Formula & Space group & Theory & Lattice parameter a [angstrom] & Cell parameter along the b axis [angstrom] & c lattice constant [angstrom] & ρ$_{calc}$ [g/cm3] & Average nearest-neighbor distance [angstrom] & Interaxial angle β in the conventional cell [degrees] \\
\hline
In4Ga2As3Sb3 & C2 & r2SCAN & 18.47 & 6.208 & 6.184 & 5.567 & 2.587 & 90.45 \\